Computed values

## Ni3GaBi (P-6m2)
MACE-MPA-0 (machine-learned potential) results
remark: without LO-TO splitting
highest-frequency Γ mode without LO–TO splitting: 236 cm-1

## Li2HfMoO6 (R3)
revPBE results
average volume per atom: 12 Å³ per atom

## Bi7AsTe4 (P3m1)
PBE+D3(BJ) results
computed electronic band gap: 0.0 eV

## WMoAgAl5 (P4/mmm), +2.4% biaxial strain in the (100) plane
PET-MAD-S 1.6 (machine-learned potential) results
average volume per atom: 16 Å³ per atom

## RuSi2 (I4/mmm)
SCAN results
remark: doubtful: it includes the strain energy of another functional's geometry
relative energy (fluorite-type polymorph taken as zero): 59.10 meV/atom

## CuSn3O4 (Fmm2)
rev-vdW-DF2 results
ΔE_f: -1.2 eV/atom

## Ti2InCN2 (Cm), uniaxial [100] strain of +2%, laterally clamped
DFT (PBE) results
average nearest-neighbor distance: 2.152 Å
shortest C–neighbor distance in the first coordination shell: 2.064 Å
maximum distance from C to its first-shell neighbors: 2.312 Å

## ScRh (Pm-3m), constrained to the YRh lattice
r2SCAN meta-GGA results
average nearest-neighbor distance: 2.958 Å
average nearest-neighbor distance at the 8-coordinate Sc site: 2.958 Å